DFT results

crystal, symmetry, system, functional, remark, result
amorphous Ga-Zn mixed oxide with a molar Ga-to-Zn ratio of 2:1, -, "O atom (bonded to 1 Ga and 2 Zn at 1.85 to 1.94 Å), quenched structure 8, no defects", r²SCAN, such values missed their lab check; a learned potential made the glass, quadrupole coupling C_Q of ¹⁷O 4.93 MHz; field-gradient asymmetry η 0.43
solution-phase reaction SiF2(OH)(CH3) + S(O)2(OH)(OOH) → SiF2(OH)(OCH3) + H2SO4 (solvent: water), -, "solutes in molecular (undissociated) form, 1 M in pure water, implicit solvation only", LC-ωPBE-D3(BJ)/SMD//B3LYP-D4, checked against only a few measurements, Gibbs energy of reaction at 25 °C -339.5 kJ/mol
substitutional Cu on the Al sublattice at the Al3Sc(111)/Si-terminated 3C-SiC(111) coincidence interface, -, "most stable site, solute coverage 1 atom per 1.16 nm², 4:13 coincidence cell, 13.9° rotation, SiC strained 4.1% and 4.1%", r²SCAN, "an idealized interface, with no sites tried inside the SiC", shortest Cu-Si distance from the solute 2.66 Å; shortest Cu-Al distance from the solute 2.66 Å; shortest Cu-Sc distance from the solute 2.73 Å; shortest Cu-C distance from the solute 3.54 Å; Bader charge of the Cu solute -0.80 e; Hirshfeld magnetic moment of the Cu solute 0.00 μB
a layer of atomic H on the ferromagnetic Ni(111) surface, -, 10.5 H atoms/nm², r²SCAN+rVV10 on rescaled rev-vdW-DF2 geometries, the same calculation in rev-vdW-DF2 missed its lab check on pure metals, "mean adsorption energy per H atom (H taken from gaseous ½ H2, negative if exothermic) -0.61 eV"
Al(CH3)BrCl/D0_23-ZrAl3(110) (Al-terminated), -, -, RPBE//rev-vdW-DF2, the same calculation in rev-vdW-DF2 missed its lab check, "adsorption energy (negative if bound) -1.15 eV; formation energy (against Al(s), HBr(g), CH4(g), HCl(g) and H2(g)) -2.57 eV"
"OH-covered monoclinic HfO2(-111) (2.3 terminal OH nm⁻², 2.3 bridging OH nm⁻²)", -, "band of the Mo-C stretch of C bonded to Mo and O (mixed with the skeletal bend at C bonded to Mo and O; the lower in wavenumber of 2 such; one mode per cell) at the reacting site after the step Mo(CO)6 → Mo(CO)5* + CO, A_cell = 1.3 nm²", PBEsol, such values missed their lab check in r2SCAN+rVV10; the product may have lower forms, harmonic wavenumber 393 cm-1
alpha-calcium difluoride, -, "H_i–Na_Ca complex, charge 0, atom: Na with 1 H at 2.18 Å and 8 F at 2.20 to 2.55 Å, part of the defect", r²SCAN ΔSCF, "such values missed their lab check, which had only other elements", core-level Na 1s binding-energy shift (relative to Na on Ca's site at charge -1) 0.70 eV; initial-state part of the Na 1s shift (relative to Na on Ca's site at charge -1) 0.79 eV; final-state (screening) part of the Na 1s shift (relative to Na on Ca's site at charge -1) -0.09 eV
gas-phase dissociative ionization e⁻ + Ge(OH)(iPr-amd) → Ge(iPr-amd)⁺ + OH + 2 e⁻, -, "iPr-amd: N,N'-diisopropylacetamidinato", B2GP-PLYP-D3(BJ)//ωB97X-D3(BJ), not checked against measurements, thermochemical threshold energy at 0 K 9.63 eV
amorphous In-Ga-Zn oxide (In:Ga:Zn = 3:1:2), -, "O atom (bonded to 2 In and 1 Ga; 3.26 Å from the defect) at an O vacancy holding one H (charge -1; as H on metal; the missing O was bonded to 1 In and 2 Zn; nearest metals Zn at 1.8 Å, Zn at 2.0 Å, In at 2.1 Å, In at 3.3 Å and Ga at 3.4 Å)", HSE06 on r²SCAN geometries, "such values missed their lab check; a learned potential made the glass; it may ionize in a larger cell; metals trap two of the electrons, and in HSE06 such forms are almost never as stable as charge +1", quadrupole coupling C_Q of ¹⁷O 5.07 MHz
Ga substituting for Hf near the a-HfO2/a-InGa3Zn2O8 interface, -, "z = 1.7 Å into a-HfO2 (z = 0 at interface 1), bonding neighbors: 5 O", HISS, one site in one model; shallow levels aren't counted, stable charge with the Fermi level at the VBM of amorphous InGa3Zn2O8 0.00 e; stable charge with the Fermi level at the CBM of amorphous InGa3Zn2O8 -1 e
amorphous In-Zn mixed oxide with a molar In-to-Zn ratio of 5:1, -, "O atom (neighbours Zn at 1.94 Å (which has 4 O), In at 2.02 Å (6 O), In at 2.08 Å (6 O)), quenched structure 3, no defects, broadening of 1 eV, energy axis shifted so the ZnO peak matches experiment", LAK with a full core hole on r²SCAN geometries, not checked against measurements; a learned potential made the glass, peak cross-section of the O K-edge absorption (1st of 4 peaks) 0.78 Mb; peak cross-section of the O K-edge absorption (2nd of 4 peaks) 0.73 Mb; peak cross-section of the O K-edge absorption (3rd of 4 peaks) 0.69 Mb; peak cross-section of the O K-edge absorption (4th of 4 peaks) 0.38 Mb
monoclinic ZrO2, P21/c, "Ge on Zr's site next to Ge on Zr's site, charge -1, spin 1/2, about C1 symmetry, nucleus: O with 1 Ge at 1.83 Å and 2 Zr at 2.11 to 2.18 Å, 1.83 Å from the atom with the most spin", PBEsol on HSE06 geometries, this charge is never the stable one, isotropic ¹⁷O hyperfine coupling a -47.2 MHz; axial ¹⁷O hyperfine coupling b (A∥ = a + 2b) -10.5 MHz; quadrupole coupling eQVzz/h of ¹⁷O -4.55 MHz; net spin on the atom (in its Voronoi cell) 0.067 electrons